Formula; Symmetry; System; Method; Remark; Result
polar orthorhombic (Pca21) ZrO2 with Ca on 6.25% of the cation sites and Mo on 6.25% of the cation sites; -; stress-free, one quasi-random Zr28Ca2Mo2O64 cell, uniform polarization reversal with the polar and spacer layers swapping roles; r2SCAN+rVV10; -; "V/N_cation at the transition state 34.30 Å³; calculated VBM–CBM gap (at the transition state) 2.3 eV"
(2×1) Ge(100) with H on every dimer atom, one each; -; removal of one surface atom as GeH(g), 1.28 nm² surface cell; rev-vdW-DF2//r2SCAN+rVV10; "not checked against measurements; an upper bound"; minimum removal energy over the sites sampled, any ligands coming from the surface 5.07 eV
substitutional Nb_Hf in an a-HfO2/a-SiO2 stack between TiN(001) electrodes with an O excess of 1.7 nm⁻²; -; interface 1 (with the amorphous HfO2), 2.6 Å from the electrode's outermost plane, site with 1 N + 6 O neighbours, 8.6×10¹³ per cm²; HSE; "one site in one model; a hybrid's energy for a metal is a doubtful reference; not checked against measurements"; formation energy at the electrode's Fermi level (against bcc Nb and hcp Hf) 2.78 eV
clean Si-Co-Si trilayer-terminated CoSi2(111); -; "surface Co atom (bonded to 7 Si, and to Br and Ti of the adsorbate; 0.3 Å below the adsorbate-free surface's top heavy atom) beside reacted TiBr4 (split into Br3Ti (on Co and Si) and Br (on Co and Si)), θ = 0.91 nm⁻²"; r2SCAN ΔSCF on r2SCAN+rVV10 geometries; "its lab check passed, but had no case like this; its calibration, in a metal, may not carry over; other products may be lower"; EB(Co 2p3/2) (EF = 0, calibrated to one experimental line) 778.45 eV
GaN (gallium nitride); -; arsenic-on-nitrogen substitution paired with a beryllium-on-gallium substitution (As_N–Be_Ga), charge +1, Cs symmetry, local vibrational mode: the 7th highest of 7, in a phonon gap; r²SCAN; "its lab check passed, but had no case like this; the structure may be metastable in r2SCAN; the structure changed as it relaxed"; harmonic ¹⁴N → ¹⁵N isotope shift for an N atom 1.71 Å from the defect Be atom -4.1 1/cm
VSi2 (vanadium silicide); P6_222; phosphorus interstitial migration, via kick-out of Si by P, along the fastest direction [001], p(PH3) = p(H2) = 1 bar, assuming a dilute solution and no compound formation; PBEsol + harmonic transition-state theory on rescaled r2SCAN geometries and vibrations; "not checked against measurements; one saddle of the network is mostly a move of host atoms, with an assumed prefactor; a lower path may have been missed"; "log10 P (permeability in atoms/m/s, T = 100 °C) -45.8; log10 P (permeability in atoms/m/s, T = 400 °C) -15.1; log10 P (permeability in atoms/m/s, T = 800 °C) -0.9"
reaction MoCp2Cl2* + O* → MoCpCl2* + cyclo[CH(O)CHCHCHCH]* on Mo(110) precovered with 9.1 O per nm²; -; surface cell area 1.75 nm²; harmonic transition-state theory on optB88-vdW//rev-vdW-DF2; "the same calculation in rev-vdW-DF2 missed its lab check on clean surfaces' barriers; the barrier may be far too high, as the path may not begin at the reactant's lowest pose; only an estimate, as no saddle converged; may be too fast, as any rise to the separated fragments isn't counted"; "log10 of the forward reaction rate per site in s⁻¹ at unit coverages and 200 °C 2.0; log10 of the forward reaction rate per site in s⁻¹ at unit coverages and 300 °C 3.8; log10 of the forward reaction rate per site in s⁻¹ at unit coverages and 400 °C 5.2"
TaBr5 + CH3CH2OH → Ta(CH3CH2O)Br4 + HBr (gas-phase protonolysis); -; -; r2SCAN-D4//ωB97X-D3(BJ); the same calculation in ωB97M-V missed its lab check on transition metals' reaction enthalpies; molar reaction enthalpy ΔrH at T = 298 K -45.2 kJ/mol
bare monoclinic WO3(001); -; ordered monolayer of the thiol C11H25NS (R-SH → RS* + H*, R = 11-aminoundecyl, H* on a surface anion), 1.84 molecules per nm², 1 per cell; optB88-vdW on rev-vdW-DF2 geometries; "not checked against measurements; protons moved, so the layer isn't quite the equation's product"; grafting energy per molecule from the vapour onto the ungrafted surface (favourable when negative) -2.24 eV
amorphous In-Ga-Zn oxide (In:Ga:Zn = 1:1:2); -; "O atom (neighbours Zn at 1.96 Å (which has 3 O), Ga at 2.03 Å (3 O), In at 2.13 Å (5 O), Zn at 2.19 Å (4 O); 2.96 Å from the defect) at an O vacancy (charge 0; the missing O was bonded to 2 In, 1 Ga and 1 Zn; nearest metals Ga at 1.6 Å, In at 1.9 Å, Zn at 2.3 Å, In at 2.7 Å and Ga at 3.0 Å), 1 eV broadening, energy scale calibrated to ZnO's measured peak"; LAK with a full core hole on r2SCAN geometries; "not checked against measurements; a learned potential made the glass; includes a lasting rearrangement of the glass"; "oxygen K-edge photoabsorption cross section at peak 1 of 2 0.86 Mb; oxygen K-edge photoabsorption cross section at peak 2 of 2 0.99 Mb"
α-cristobalite SiO2(101) slab bearing 4.9 single silanols (≡Si-OH) per square nanometer of surface; -; "band of the rock of CH3 bonded to N (the 3rd highest in wavenumber of 3 such; 2 modes per cell) at the reacting site before the step O-Hf(C5H5)(NMe2)(OH)* + H2O → O-Hf(C5H5)(OH)2* + HNMe2 (earlier: HfCp(NMe2)3 binds at O-H and loses NMe2 as HNMe2, then H2O replaces the grafted group's NMe2 with OH, releasing HNMe2), cell area 1.6 nm²"; r2SCAN+rVV10; such values missed their lab check in r2SCAN+rVV10; "ν̃_harm of the band's lowest-wavenumber component 1077 1/cm; highest harmonic frequency in the band 1103 1/cm"
Ge_2O≡Ge dangling bond near the Ge(001)/Al2O3 interface; -; 0.9 Å into the Ge from interface 1, the upper (001) face of Ge against Al2O3, total charge 0, reaction: Ge-H → bare Ge + H in a nearby bond; RPBE; "one path at one site in one model; the bonds that change differ from those named; not checked against measurements"; "forward reaction barrier 1.77 eV; ETS − EFS 1.14 eV; reaction energy ΔEr (EFS − EIS) 0.63 eV"
breaking of the Hf-O bond in a cluster model of HfO2, Hf(OH)2F-OHf(OH)3, by aqueous H2O2 along a pathway that preserves the latter's O-O bond; -; 3 additional explicit H₂O, etchant at 1 mol L⁻¹, path starting with binding of the new group at the metal center; r2SCAN-D4/SMD//B3LYP-D4; "this method missed its lab check; the metal has fewer neighbors than in many solids, so may react far more easily than its film; the metal may hold too few waters; ωB97M-V's barriers on metals are below measured ones; forms with a further bridge, which can be much lower, were left out"; "Gibbs free energy barrier at 25 °C (largest rise from the reactants or any preceding minimum) 57.4 kJ/mol; base-10 logarithm of the per-bond Eyring rate in s⁻¹ at 25 °C and an etchant concentration of 1 mol L⁻¹ 2.7"
bixbyite In2O3; Ia-3; rhodium-on-indium substitution (Rh_In), In site with 6 O ligands, mean bond length 2.18 Å, net spin moment 2 μB when the charge is +2 and 1 μB when it is +1; HSE06 + one-dimensional multiphonon theory; "the carrier changes its orbital on the way; from an extrapolated curve; other routes probably dominate; such values missed their lab check badly, and real capture can be far faster"; "electron capture cross-section σn at room temperature via direct multiphonon emission, defect charge q = +2 before capture 4.8e-20 cm²; electron capture cross-section σn at 150 K via direct multiphonon emission, defect charge q = +2 before capture 7.9e-21 cm²; electron capture cross-section σn at 450 K via direct multiphonon emission, defect charge q = +2 before capture 2.8e-19 cm²; direct multiphonon electron capture coefficient at room temperature for the defect in charge state +2 1.2e-12 cm³/s; Ea of the electron capture cross section around 300 K, defect initially in charge state +2 0.10 eV"
SiH2Cl2 adsorbed on bare W-terminated WC(0001); -; coverage 1.14 per nm², reacted: split into SiH2 (on W) and 2 × Cl (on W), 2 Si-Cl bonds opened; r2SCAN+rVV10; "this method missed its lab check; other products may be lower"; energy change on reactive adsorption of the gas-phase molecule (negative if exothermic) -4.76 eV
HfC (hafnium carbide); Fm-3m; rhenium in an interstitial position (Re_i); RPBE on r2SCAN geometries; not checked against measurements; Re defect formation energy (reference: elemental bulk Re) 9.61 eV